## AlNOF4 in P4bm
the Bethe-Salpeter equation for an X-ray absorption spectrum (on r2SCAN's bands) results
σ$_{abs}$ at the first O K-edge XAS peak (BSE): 10.24 Mb